Simulation summary

InGaZnO4 in a low-density amorphous state at 5.24 g/cm³, In atom (neighbours O at 2.07, 2.13, 2.15, 2.16 and 2.21 Å; nearest metal Ga at 3.18 Å; 4.75 Å from the defect) at an O vacancy (charge +1; the missing O was bonded to 2 Ga and 1 Zn; nearest metals Ga at 1.8 Å, Ga at 1.8 Å, Zn at 2.1 Å, Zn at 2.9 Å and Zn at 3.6 Å) by HSE06 on r²SCAN geometries (remark: not checked against measurements; a learned potential made the glass; the structure isn't a minimum in HSE06; this method's Ga and In couplings were 30 to 70% too small in two measured radicals; the isotropic part lacks core polarization; this form is never the stable one in HSE06) -> ¹¹⁵In hyperfine tensor average (Axx + Ayy + Azz)/3 56.6 MHz, smallest-magnitude principal value of the ¹¹⁵In hyperfine tensor 55.5 MHz, intermediate-magnitude principal value of the ¹¹⁵In hyperfine tensor 55.6 MHz, ¹¹⁵In A-tensor principal value (largest by absolute value) 58.7 MHz